formula  system  theory  remark  result
O(2×2)/Ru(0001) surface with hcp-site O at 1/4 ML coverage  O atom (bonded to H and C, and to Ru of the surface; donating an H bond to O) of intact adsorbed BuOH, adsorbed at an areal density of 0.99/nm²  r2SCAN+rVV10  -  bond length O-H 0.97 Å; bond length O-C 1.46 Å; bond length O-Ru (to the surface) 2.24 Å; hydrogen-bond length from H to its acceptor (donated to O) 2.07 Å; height above the adsorbate-free surface's top heavy atom 1.0 Å
Σ3 (111) symmetric tilt grain boundary about the [1-10] axis in CsCl-type RuAl, with an interstitial O  solute coverage of 3.24 nm⁻²  LAK + Landauer transport  the same calculation in r2SCAN missed its lab check on pure metals' clean boundaries; may not be converged  specific resistance added to the clean boundary's -0.33 fΩ m²; specific resistance 1.20 fΩ m²; mean electron reflection probability 62.5 %; Landauer conductance per area 0.5201 ×10¹⁵ S/m²
amorphous SiO2 surface at a coverage of 4.1 OH per nm²  C atom (bonded to H, C and N; one of 2 alike) of intact adsorbed 1,3-dimethylimidazol-2-ylidene, adsorbed at an areal density of 0.69/nm²  r2SCAN+rVV10  one small patch, and a learned potential made the glass; the surface is metastable, as it has a lower form; at best metastable, as a reacted form is lower  bond length C-H 1.08 Å; bond length C-C 1.35 Å; bond length C-N 1.38 Å; height above the adsorbate-free surface's top heavy atom 2.3 Å
intermediate in the aqueous cleavage of the Ge-H bond of Ge(GeH3)2F-H (a cluster model of germanium) by HF  3 further explicit waters, etchant at 1 mol/L, associative path; at this point: adduct  B3LYP-D4/C-PCM  -  Ge-H distance (bond to the leaving group) 1.539 Å
H-decorated O vacancy near the interface of amorphous HfO2 on amorphous InGaZn4O7  a-InGaZn4O7 side of interface 1, d = 2.7 Å  HSE06 hybrid DFT  one site in one model; includes a wider rearrangement of the stack; a lower structure may be missing; the passivant doesn't stay bonded at the defect; not checked against measurements  passivation reaction energy (negative if exothermic) exchanging atoms with H2 molecules (Fermi level at mid-gap of amorphous InGaZn4O7) -1.66 eV
Be–I pair (neutral atoms, isolated)  unrestricted formalism, lowest electronic state obtained  scalar-relativistic r2SCAN  -  net number of unpaired spins (0.45 Å apart) 1; net number of unpaired spins (0.5 Å apart) 1; net number of unpaired spins (0.6 Å apart) 1; net number of unpaired spins (0.7 Å apart) 1; net number of unpaired spins (0.8 Å apart) 1; net number of unpaired spins (0.9 Å apart) 1
Mo(110) slab with a p(2×1) array of O adatoms in threefold-coordinated hollows (½ monolayer)  surface Mo atom (bonded to 2 O and 10 Mo, and to O of the adsorbate; 1.1 Å below the adsorbate-free surface's top heavy atom) beside intact adsorbed benzaldehyde, adsorbed at an areal density of 0.89/nm²  RPBE ΔSCF on r2SCAN+rVV10 geometries  its lab check passed, but had no case like this  core-level Mo 3d5/2 binding energy (from the Fermi level, calibrated to one measured line) 228.35 eV; core-level Mo 3d5/2 binding-energy shift (relative to the substrate's own line) 0.45 eV
the reaction Al(N(CH3)2)3Br* → Al(N(CH3)2)3* + Br* on Al-terminated Al3Ta(110)  -  harmonic transition-state theory on rev-vdW-DF2  this method missed its lab check on barriers  log10 of the forward rate constant in s⁻¹ (200 °C) 6.7; log10 of the forward rate constant in s⁻¹ (300 °C) 7.9; log10 of the forward rate constant in s⁻¹ (400 °C) 8.8; log10 of the backward rate constant in s⁻¹ (300 °C, per site at unit coverages) 2.7
InGaZnO4 (amorphous, low density, 5.53 g/cm³)  In atom (with a share of the trapped electrons; neighbours O at 2.22, 2.31, 2.36 and 2.43 Å; nearest metal Zn at 2.96 Å; 2.47 Å from the defect) at interstitial H (charge -1; as a hydroxyl; nearest metals Zn at 2.4 Å, In at 2.5 Å, In at 2.5 Å, In at 2.6 Å and Ga at 2.9 Å)  r2SCAN meta-GGA  such values missed their lab check, which had only other elements; a learned potential made the glass; it may ionize in a larger cell; metals trap two of the electrons, and in HSE06 such forms are almost never as stable as charge +1  quadrupole coupling C_Q of ¹¹⁵In 169 MHz; field-gradient asymmetry η 0.67
β-Si3N4(0001) surface with 6.0 NH2 and 6.0 NH groups per nm²  surface N atom (bonded to H and Si, and to Si of the adsorbate; accepting an H bond from N, donating an H bond to N; level with the adsorbate-free surface's top heavy atom) beside the adsorbed product of the step N-SiH(NMe2)2* + NH3 → N-SiH(NH2)(NMe2)* + HNMe2 (earlier: SiH(NMe2)3 binds at N-H and loses NMe2 as HNMe2), adsorbed at an areal density of 0.67/nm²  r2SCAN ΔSCF on r2SCAN+rVV10 geometries  its lab check passed, but had no case like this; the product may have lower forms  core-level N 1s binding energy (from the vacuum level of the adsorbate-free surface, calibrated to one measured line) 401.15 eV; core-level N 1s binding-energy shift (relative to the substrate's own line) 0.73 eV; initial-state part of the N 1s shift (relative to the substrate's own line) 0.30 eV; final-state (screening) part of the N 1s shift (relative to the substrate's own line) 0.43 eV
the gas-phase dissociation AlCl2(OPh) → AlCl2 + OPh  -  B2GP-PLYP-D3(BJ)//ωB97X-D3(BJ)  not checked against measurements; spin-contaminated  bond dissociation energy at 0 K 4.29 eV
La2O3(0001) (hexagonal, bare surface)  reaction LaCl3(PMe3)* + PMe3(g) → LaCl3(PMe3)2* at a top La atom (originally bonded to 6 O), lateral cell area of 1.20 nm²  RPBE//r2SCAN+rVV10  not checked against measurements; a state may be metastable; the last uptake includes an O atom's return to its site  reaction energy of the ligand's uptake 0.50 eV